## tetragonal (P42/nmc) HfO2 with W on 12.5% of the cation sites and compensating vacancies on 6.25% of the cation sites, stress-free, one quasi-random Hf26W4O64 cell
HSE06 on r²SCAN+rVV10 geometries results
remark: not checked against measurements; the tetragonal cell is distorted, and is tetragonal only on average
computed band gap (counting any defect levels): 3.98 eV

## polar orthorhombic (Pca21) HfO2 with Mg on 3.12% of the cation sites and compensating vacancies on 1.56% of the O sites, (001) film at -1% biaxial strain, one quasi-random Hf31MgO63 cell, lowest unconstrained path found for polarization reversal in 32 formula units
HSE06 on r²SCAN+rVV10 geometries results
computed band gap (at the transition state): 5.65 eV

## Ruddlesden-Popper Sr2TiO4 with 4 Sr replaced by Pb per 4 formula units, lowest-energy configuration found, relaxed to zero stress, space group P21/m
HSE06 on r²SCAN+rVV10 geometries results
remark: not checked against measurements
computed band gap: 3.51 eV

## rutile TiO2–GeO2 with (110) superlattice ordering, 2 and 1 cation planes in turn, stress-free, space group Cmmm
LDA results
remark: not checked against measurements
computed band gap: 1.67 eV

## AbA-CaC-stacked bilayer of Janus H-MoSTe (Te-Mo-S, bottom to top) on WSe2, sites labeled bottom to top, uppercase for anions and lowercase for cations, strained to the same lattice parameter
rev-vdW-DF2 results
remark: not checked against measurements
computed band gap: 0.99 eV

## rutile TiO2 with 2 Sc for Ti and 1 O vacancy in 8 formula units, lowest arrangement found, (001) film at 0% biaxial strain, space group Imm2
DD-PBE0 on r²SCAN+rVV10 geometries results
remark: not checked against measurements
computed band gap: 3.88 eV

## Hf0.5Zr0.5O2:Lu (Pca2₁, 6.25% cation-site substitution, 1.56% of O sites vacant for charge balance), zero stress, one Hf15Zr15Lu2O63 special quasirandom structure (SQS)
HSE06 results
remark: not checked against measurements
computed band gap (counting any defect levels): 4.99 eV

## ZnS in the B4 (wurtzite) structure, fully relaxed cell
HSE06 results
remark: this method missed its lab check
computed band gap: 3.36 eV

## vertical heterostructure of one WS2 monolayer on one polar α-In2Se3-type Ga2S3 monolayer, commensurate 2×2/√3×√3 heterobilayer, twist angle 30°, strain applied to the polar layer, whose dipole points at WS2 on its 4-fold coordinated face
HSE06 on r²SCAN+rVV10 geometries results
remark: not checked against measurements
computed band gap: 2.26 eV

## wurtzite GaN with Mg on 8.33% of the cation sites and Ti on 8.33% of the cation sites, stress-free, one quasi-random Ga40Mg4Ti4N48 cell
LDA results
remark: the same calculation in HSE06 missed its lab check
computed band gap (counting any defect levels): 1.76 eV

## zinc blende AlN with Yb on 8.33% of the cation sites, stress-free, one quasi-random Al44Yb4N48 cell
HSE06 on r²SCAN+rVV10 geometries results
remark: this method missed its lab check; 4f levels left out
computed band gap (counting any defect levels): 4.31 eV

## monoclinic (P21/c) HfO2 with Sr on 3.12% of the cation sites and compensating vacancies on 1.56% of the O sites, clamped to the polar phase's (001) plane at +1% biaxial strain, in its own lowest orientation, one quasi-random Hf31SrO63 cell
HSE06 on r²SCAN+rVV10 geometries results
remark: not checked against measurements
computed band gap (counting any defect levels): 5.46 eV

## HfO2 (Pca2₁), biaxial strain -3% in the (001) film plane, domain-wall-free switching along the path that swaps polar and spacer layers
HSE06 on r²SCAN+rVV10 geometries results
computed band gap (at the transition state): 6.25 eV

## TiO2 anatase, (001) epilayer with +2% biaxial strain, sp. gr. I41/amd
r²SCAN+rVV10 results
remark: not checked against measurements
computed band gap: 2.36 eV

## wurtzite GaN with La on 16.7% of the cation sites, (0001) film at -3% biaxial strain, one quasi-random Ga40La8N48 cell, lowest unconstrained path found for polarization reversal in 48 formula units
HSE06 on r²SCAN+rVV10 geometries results
computed band gap (at the transition state): 2.40 eV

## defective monoclinic HfO2 (P21/c) containing non-charge-compensated O vacancies, 1.56% of O sites, unstrained Hf32O63 supercell
HSE06 on r²SCAN+rVV10 geometries results
remark: not checked against measurements
computed band gap (counting any defect levels): 2.67 eV